Computed values

We ran r2SCAN+U on triclinic Mo3(P2O7)2 in P1, triclinic and found that its theoretical density is 3.84 g cm⁻³ and its energy relative to competing phases is 70 meV atom⁻¹.
We ran r2SCAN on tetragonal Th3AsN3 in P42/mnm, tetragonal and found that its theoretical density is 9.28 g cm⁻³, its energy relative to competing phases is -11 meV atom⁻¹ and its cohesive energy (E_coh) is 6.82 eV atom⁻¹.
When hexagonal Cu2Al in P6122, hexagonal is calculated with r2SCAN, the theoretical density is 6.93 g cm⁻³, the energy relative to competing phases is 15 meV atom⁻¹, the cohesive energy (E_coh) is 4.01 eV atom⁻¹ and the total DOS at the Fermi energy is 0.27 per eV per atom.
We ran r2SCAN+U on rhombohedral Mg3Ge3V2O12 in R3, rhombohedral and found that its theoretical density is 4.94 g cm⁻³ and its energy relative to competing phases is 42 meV atom⁻¹.